Calculated properties

Formula; Theory; Remark; Result
one Ru atom on suspended single-layer 1H-WSe2 with a vacancy cluster of one W plus its six nearest-neighbour Se atoms; r2SCAN+rVV10; "not checked against measurements; the empty opening is metastable; the atom falls into the opening, which then holds it; leaving the opening costs more"; E_b for penetration through the sheet, from the landing site 0.00 eV
one Pt atom on free-standing monolayer graphene with a single C vacancy at 2% biaxial stretching; HSE06+rVV10 on r2SCAN+rVV10 geometries; "not checked against measurements; leaving the opening costs more"; E_b for penetration through the sheet, from the landing site 2.34 eV
one Al atom on free-standing monolayer 1H-WSe2 with two neighbouring empty Se columns; HSE06+rVV10 on r2SCAN+rVV10 geometries; "not checked against measurements; leaving the opening costs more"; "E_b for penetration through the sheet, from the landing site 0.48 eV; out-of-plane migration barrier through the layer, starting at the deepest site 0.69 eV"
one Sr atom on free-standing monolayer h-BN with a four-atom hole (one B and its three neighbours); rev-vdW-DF2 on r2SCAN+rVV10 geometries; not checked against measurements; E_b for penetration through the sheet, from the landing site 1.55 eV
Au single atom on pristine 1T-phase SnS2 monolayer, free-standing; HSE06+rVV10 on r2SCAN+rVV10 geometries; not checked against measurements; E_b for penetration through the sheet, from the landing site 2.36 eV
one iridium atom on an unsupported 1H-NbS2 monolayer with a pair of sulfur vacancies stacked directly above one another in the two faces; RPBE on rev-vdW-DF2 geometries; "not checked against measurements; leaving the opening costs more"; E_b for penetration through the sheet, from the landing site 1.70 eV
isolated W atom on unsupported graphene with a 21.8° tilt GB made up of five- and seven-membered rings; RPBE on r2SCAN+rVV10 geometries; "not checked against measurements; assumes that the spin changes freely"; E_b for penetration through the sheet, from the landing site 2.42 eV
single Zn atom on freestanding 1T-SnS2 monolayer with two S vacancies at nearest sites on opposite faces; RPBE on r2SCAN+rVV10 geometries; not checked against measurements; E_b for penetration through the sheet, from the landing site 0.71 eV
one K atom on free-standing monolayer 1H-MoS2 with three empty S columns about one ring; r2SCAN+rVV10; not checked against measurements; E_b for penetration through the sheet, from the landing site 5.18 eV
Re single atom on pristine 1T-phase HfSe2 monolayer, free-standing; rev-vdW-DF2 on r2SCAN+rVV10 geometries; not checked against measurements; E_b for penetration through the sheet, from the landing site 1.13 eV
one Bi atom on free-standing graphene with a V_1 defect (single C vacancy); HSE06+rVV10 on r2SCAN+rVV10 geometries; not checked against measurements; E_b for penetration through the sheet, from the landing site 7.16 eV
one Zn atom on free-standing monolayer 1H-MoS2 with a 21.8° tilt boundary of pentagons and heptagons, with S-S bonds; rev-vdW-DF2 on r2SCAN+rVV10 geometries; "not checked against measurements; the saddle is unconfirmed; a trap on the path costs more to leave"; E_b for penetration through the sheet, from the landing site 0.50 eV
one Cr atom on free-standing monolayer graphene with a single C vacancy at 4% biaxial stretching; HSE06+rVV10 on r2SCAN+rVV10 geometries; "not checked against measurements; leaving the opening costs more"; E_b for penetration through the sheet, from the landing site 1.68 eV
one Ni atom on free-standing monolayer 1H-MoS2 with a 21.8° tilt boundary of pentagons and heptagons, with Mo-Mo bonds; RPBE on r2SCAN+rVV10 geometries; "not checked against measurements; assumes that the spin changes freely; leaving the opening costs more"; E_b for penetration through the sheet, from the landing site 1.11 eV
Mn adatom on a free-standing 1H-WSe2 monolayer with two neighbouring V_Se2 column vacancies, top and bottom Se missing in each; rev-vdW-DF2 on r2SCAN+rVV10 geometries; "not checked against measurements; assumes that the spin changes freely; leaving the opening costs more"; "E_b for penetration through the sheet, from the landing site 1.02 eV; out-of-plane migration barrier through the layer, starting at the deepest site 0.75 eV"
one In atom on free-standing monolayer 1H-MoTe2 with O in place of one Te of the upper face; HSE06+rVV10 on r2SCAN+rVV10 geometries; not checked against measurements; "top-to-bottom penetration barrier (E_b) from the as-landed adsorbed state 3.35 eV; penetration barrier from below, relative to the landing site 2.76 eV"
one In atom on free-standing pristine monolayer 1H-WSe2; RPBE on r2SCAN+rVV10 geometries; not checked against measurements; E_b for penetration through the sheet, from the landing site 5.81 eV
one Li atom on suspended single-layer 1H-WS2 with a vacancy cluster of one W plus its six nearest-neighbour S atoms; rev-vdW-DF2 on r2SCAN+rVV10 geometries; "not checked against measurements; the empty opening is metastable; leaving the opening costs more"; E_b for penetration through the sheet, from the landing site 0.01 eV
one In adatom on freestanding monolayer h-BN with a single V_B, in-plane lattice expanded by 2% biaxially; RPBE on r2SCAN+rVV10 geometries; not checked against measurements; E_b for penetration through the sheet, from the landing site 0.93 eV
isolated K atom on suspended pristine bilayer SiO2 (hexagonal); HSE06+rVV10 on r2SCAN+rVV10 geometries; not checked against measurements; E_b for penetration through the sheet, from the landing site 1.14 eV
single Ag atom on freestanding 1T-SnS2 monolayer with two S vacancies at nearest sites on opposite faces; r2SCAN+rVV10; not checked against measurements; "E_b for penetration through the sheet, from the landing site 0.67 eV; out-of-plane migration barrier through the layer, starting at the deepest site 0.75 eV"
K single atom on pristine 1T-phase SnS2 monolayer, free-standing; RPBE on r2SCAN+rVV10 geometries; "not checked against measurements; may not be converged"; E_b for penetration through the sheet, from the landing site 4.13 eV
single Na atom on freestanding 1T-PtSe2 monolayer with two Se vacancies at nearest sites on opposite faces; HSE06+rVV10 on r2SCAN+rVV10 geometries; not checked against measurements; E_b for penetration through the sheet, from the landing site 1.65 eV
one O atom on free-standing monolayer 1H-MoS2 with O in place of one S of the upper face; r2SCAN+rVV10; "r2SCAN+rVV10 missed the one such barrier measured; bonds of the sheet break open; the atom probably desorbs more easily than it passes; changing places with one of the sheet's atoms may be far easier"; "barrier to pass through the sheet from where it lands (from above) 3.55 eV; barrier to pass through the sheet from where it lands (from below) 3.59 eV"
isolated Au atom on suspended defect-free single-layer 2H-MoS2, strained 4% biaxially in tension; rev-vdW-DF2 on r2SCAN+rVV10 geometries; not checked against measurements; E_b for penetration through the sheet, from the landing site 3.19 eV
single Na atom on unsupported 1H-phase WSe2 monolayer with one W atom removed; rev-vdW-DF2 on r2SCAN+rVV10 geometries; "not checked against measurements; a trap on the path costs more to leave; from below, a trap on the path costs more to leave; leaving the opening costs more"; "top-to-bottom penetration barrier (E_b) from the as-landed adsorbed state 1.06 eV; penetration barrier from below, relative to the landing site 1.07 eV"
one Pb atom on free-standing graphene with a six-atom hole (one ring); HSE06+rVV10 on r2SCAN+rVV10 geometries; "not checked against measurements; assumes that the spin changes freely; leaving the opening costs more; this method shows no barrier at that structure"; E_b for penetration through the sheet, from the landing site -0.01 eV
single Ru atom on freestanding monolayer h-BN with one B vacancy; rev-vdW-DF2 on r2SCAN+rVV10 geometries; "not checked against measurements; leaving the opening costs more"; E_b for penetration through the sheet, from the landing site 2.00 eV
one iron atom on an unsupported 1H-phase WSe2 monolayer with one selenium vacancy on the upper side; RPBE on r2SCAN+rVV10 geometries; "not checked against measurements; assumes that the spin changes freely"; "top-to-bottom penetration barrier (E_b) from the as-landed adsorbed state 2.81 eV; penetration barrier from below, relative to the landing site 0.60 eV"
Ta adatom on a free-standing 1T-PtSe2 monolayer containing a single top-layer Se vacancy; r2SCAN+rVV10; "not checked against measurements; may not be converged; from below, a trap on the path costs more to leave; assumes that the spin changes freely"; "top-to-bottom penetration barrier (E_b) from the as-landed adsorbed state 3.44 eV; penetration barrier from below, relative to the landing site 0.11 eV"
one W atom on free-standing monolayer 1H-WS2 with a vacancy of one W and three of its S neighbours (cut from the upper face); RPBE on r2SCAN+rVV10 geometries; "not checked against measurements; the top is a crossing of two electronic states; assumes that the spin changes freely; leaving the opening costs more; this method shows no barrier at that structure"; top-to-bottom penetration barrier (E_b) from the as-landed adsorbed state -0.08 eV
Li adatom on free-standing O-doped 1H-MoS2 monolayer (one upper-face S replaced by O); r2SCAN+rVV10; not checked against measurements; "top-to-bottom penetration barrier (E_b) from the as-landed adsorbed state 4.99 eV; penetration barrier from below, relative to the landing site 4.57 eV"